Simulation summary

compound; symmetry; system; method; result
HfO2; Pca21; C on Hf's site; hybrid DFT (HSE06); "C–O nearest-neighbour bond length for charge -4 1.29 Å; C off-site displacement, q = -4 2.02 Å"
ceria (CeO2); Fm-3m; C on Ce's site; DD-RSH-CAM; "C–O nearest-neighbour bond length for charge +4 1.25 Å; C off-site displacement, q = +4 1.44 Å; C–O nearest-neighbour bond length for charge 0 1.26 Å; C off-site displacement, q = 0 1.46 Å; C–O nearest-neighbour bond length for charge -2 1.29 Å; C off-site displacement, q = -2 1.71 Å"